## aqueous-phase reaction of F⁻ with SiH2(SiH3)-SiH3 (Si cluster model) that breaks the Si-Si bond, with 6 extra explicit water molecules and 1 M etchant, via an associative route
ωB97M-V/SMD//B3LYP-D4 results
remark: this method missed its lab check
electronic energy of the product complex relative to the separated reactants: -83.7 kJ/mol

## TiAl3 (space group I4/mmm, tetragonal), bound He–vacancy pair, with the vacancy on the Ti site,, He coordinated by 12 Al, vacancy formation energy included, He referenced to He gas and removed Ti to elemental Ti
r2SCAN+rVV10 on rescaled r2SCAN geometries results
remark: not checked against measurements
solution energy (without zero-point energy): 3.72 eV
solution energy (with zero-point energy from r2SCAN): 3.80 eV

## 4H-SiC (P63mc) at a substitutional Te doping level of 3.8×10²⁰/cm³ (0.781% of C lattice sites), neutral dopants in a periodic cell, on a hexagonal site adjacent to 4 Si, pure-host r2SCAN lattice, site symmetry m, spin-orbit coupling excluded
r²SCAN results
remark: not checked against measurements; another form is close in energy, and other methods may prefer it; one dopant per cell can't show mixed charge states
number of free carriers per dopant in the host's bands: 0.00

## oxidation of the Si-C bond of Si(OSiH3)(OH)2-CH3 (model cluster, low-k organosilicate) by aqueous PAA, 3 additional explicit water molecules, 1 M etchant, stepwise oxidation
PBE0-D3(BJ)/SMD//B3LYP-D4 results
remark: this method missed its lab check; the change with temperature is unreliable; B3LYP-D4 and ωB97M-V disagree, so the saddle may be misplaced
log10 of the Eyring rate per bond in s⁻¹ (80 °C, 1 mol/L of etchant): -9.2

## surface reaction hfac(ads) + CH3OH(ads) → Hhfac(ads) + CH3O(ads) on Ir(211), Hhfac: hexafluoroacetylacetone (enol), hfac: hexafluoroacetylacetonate
rev-vdW-DF2 results
remark: not checked against measurements
reaction energy (each species adsorbed separately): -0.36 eV

## sapphire (Al2O3), F-La pair (F(O)–La(Al)), charge 0, spin 1/2, about C1 symmetry, nucleus: Al with 5 O at 1.78 to 2.07 Å, 2.79 Å from the atom with the most spin
r2SCAN on HSE06 geometries results
remark: this charge is never the stable one; the sign means little, as η is near 1
quadrupole coupling eQVzz/h of ²⁷Al: -4.55 MHz

## MgZnSe2 (space group P-4m2, tetragonal), Re incorporated on the Zn sublattice (Re(Zn)), ordered alloy
r2SCAN+rVV10 with HSE06 band edges results
remark: a further charge may be stable
lowest stable charge: -1 e

## gas-phase silylation Ni(CH2CHCH2)Cp + SiHCl3 → Ni(SiCl3)Cp + CH3CHCH2
transition-state theory with Eckart tunneling on ωB97M-V//ωB97X-D3(BJ) results
remark: not checked against measurements; part of the path wasn't followed, so the barrier may be higher; needs a change of spin, so may be far slower
log10 of the reaction probability per collision (100 °C, singlet path, high-pressure limit): -12.9
log10 of the reaction probability per collision (200 °C, singlet path, high-pressure limit): -11.4
log10 of the reaction probability per collision (300 °C, singlet path, high-pressure limit): -10.3
log10 of the reaction probability per collision (400 °C, singlet path, high-pressure limit): -9.6